First-principles data

DD-PBE0 on HSE06 geometries predicts that a titanium dopant on a silicon site complexed with an oxygen dopant on a carbon site (Ti_{Si}–O_{C}) in 4H-CSi (4H polytype, charge -1, spin 1/2, on the hexagonal site of C and the quasi-cubic site of Si, about Cs symmetry, nucleus: C with 3 Si at 1.84 to 1.85 Å and 1 Ti at 2.07 Å, 2.07 Å from the atom with the most spin, mean of 2 alike) has an isotropic ¹³C hyperfine coupling constant of -9.38 MHz, an anisotropic ¹³C HFC A_aniso (A∥ = A_iso + 2A_aniso) of -1.15 MHz and a Voronoi spin population of the atom of 0.015 electrons. DD-PBE0 on HSE06 geometries gives Pt on C's site in C in Fd-3m (charge -2, spin 1, about C3v symmetry, nucleus: C with 4 C at 1.48 to 1.56 Å and 1 Pt at 2.52 Å, 2.52 Å from the atom with the most spin, mean of 3 alike) (remark: the ground state is unsure) an isotropic ¹³C hyperfine coupling constant of 7.00 MHz, an anisotropic ¹³C HFC A_aniso (A∥ = A_iso + 2A_aniso) of 0.56 MHz and a Voronoi spin population of the atom of 0.021 electrons.